First-principles data

Within r2SCAN + Landauer transport, the structure consisting of two bcc Mo(110) leads separated by 2 monolayers of bcc Ta(110) (listed bottom to top, strain ≤ 3.1%, close-packed rows parallel) (remark: this method missed its lab check on sharp joins of pure metals; an idealized interface) is found to have an area-normalized resistance of 0.779 fΩ m², a mean electron reflection probability of 46.8 % and a Landauer–Büttiker conductance per unit area of 0.6000 ×10¹⁵ S/m².
the fcc Rh(001)/C/fcc Rh(001) junction with 6.9 C atoms per nm² (from bottom to top, no twist between close-packed directions) was studied in r2SCAN + Landauer transport (remark: this method missed its lab check on sharp joins of pure metals; an idealized interface), where its area-normalized resistance equals 0.188 fΩ m², its mean electron reflection probability equals 30.8 % and its Landauer–Büttiker conductance per unit area equals 1.639 ×10¹⁵ S/m².
Within LAK + Landauer transport, the asymmetric 22.6° grain boundary (13 -11 3)/(7 13 -9) (Σ13) in fcc Cu (remark: the same calculation in r2SCAN missed its lab check; a form of nearly equal energy has another resistance) is found to have an area-normalized resistance of 0.187 fΩ m², a R̄ (incident from (13 -11 3) grain) of 19.2 %, a R̄ (incident from (7 13 -9) grain) of 15.9 % and a Landauer–Büttiker conductance per unit area of 0.9403 ×10¹⁵ S/m².
Within LAK + Landauer transport, the Σ83 (992)[1-10] symmetric tilt grain boundary in bcc W (remark: the same calculation in r2SCAN missed its lab check) is found to have an area-normalized resistance of 1.50 fΩ m², a mean electron reflection probability of 51.5 % and a Landauer–Büttiker conductance per unit area of 0.3431 ×10¹⁵ S/m².
the Σ3 (22-1)/(001)[1-10] asymmetric tilt grain boundary in rock-salt TaC was studied in LAK + Landauer transport (remark: the same calculation in r2SCAN missed its lab check on pure metals' clean boundaries), where its area-normalized resistance equals 1.89 fΩ m², its R̄ (incident from (22-1) grain) equals 69.0 %, its R̄ (incident from (001) grain) equals 63.0 % and its Landauer–Büttiker conductance per unit area equals 0.3494 ×10¹⁵ S/m².
Within LAK + Landauer transport, the asymmetric 43.1° grain boundary (3 -15 5)/(13 -9 3) (Σ37) in L12 Al3Sc (remark: the same calculation in r2SCAN missed its lab check on pure metals' clean boundaries) is found to have an area-normalized resistance of 1.95 fΩ m², a R̄ (incident from (3 -15 5) grain) of 53.0 %, a R̄ (incident from (13 -9 3) grain) of 52.3 % and a Landauer–Büttiker conductance per unit area of 0.2695 ×10¹⁵ S/m².
Within r2SCAN + Landauer transport, the bcc W(110) / about 10 Å of melt-quenched TiN / bcc W(110) junction (the lowest in energy of 3 small samples, listed from the bottom up, close-packed rows parallel) (remark: this method missed its lab check on sharp joins of pure metals; a learned potential made the glass; the film is partly ordered) is found to have an area-normalized resistance of 4.09 fΩ m², a mean electron reflection probability of 76.6 % and a Landauer–Büttiker conductance per unit area of 0.1872 ×10¹⁵ S/m².
the Pd3Si-terminated Fe2P-type Pd2Si(0001) / 7.4 Cl atoms per nm² / Pd3Si2-terminated Fe2P-type Pd2Si(0001) junction (listed from the bottom up, close-packed rows parallel, the two leads aligned) was studied in r2SCAN + Landauer transport (remark: this method missed its lab check on sharp joins of pure metals; an idealized interface), where its area-normalized resistance equals 8.09 fΩ m², its mean electron reflection probability equals 79.4 % and its Landauer–Büttiker conductance per unit area equals 0.09815 ×10¹⁵ S/m².
Within r2SCAN + Landauer transport, the Σ51 (551)[1-10] symmetric tilt grain boundary in rock-salt HfN (remark: this method missed its lab check on pure metals' clean boundaries; a lower structure may exist; may not be converged) is found to have an area-normalized resistance of 0.852 fΩ m², a mean electron reflection probability of 49.6 % and a Landauer–Büttiker conductance per unit area of 0.5824 ×10¹⁵ S/m².
the fcc Ir(111) / 12.1 B atoms per nm² / fcc Ir(111) junction (listed from the bottom up, close-packed rows parallel, the two leads twinned) was studied in LAK + Landauer transport (remark: the same calculation in r2SCAN missed its lab check on sharp joins of pure metals; an idealized interface), where its area-normalized resistance equals 1.07 fΩ m², its mean electron reflection probability equals 66.5 % and its Landauer–Büttiker conductance per unit area equals 0.6215 ×10¹⁵ S/m².
the (111) twin in C54-TiSi2 (a-axis shortest, c-axis longest) was studied in LAK + Landauer transport (remark: the same calculation in r2SCAN missed its lab check on pure metals' clean boundaries), where its area-normalized resistance equals 1.63 fΩ m², its mean electron reflection probability equals 51.1 % and its Landauer–Büttiker conductance per unit area equals 0.3147 ×10¹⁵ S/m².
the asymmetric 48° grain boundary (-1 1 0 2)/(-1 1 0 0) in hcp Ru was studied in LAK + Landauer transport (remark: the same calculation in r2SCAN missed its lab check; may not be converged), where its area-normalized resistance equals 0.570 fΩ m², its R̄ (incident from (-1 1 0 2) grain) equals 52.3 %, its R̄ (incident from (-1 1 0 0) grain) equals 41.9 % and its Landauer–Büttiker conductance per unit area equals 0.8260 ×10¹⁵ S/m².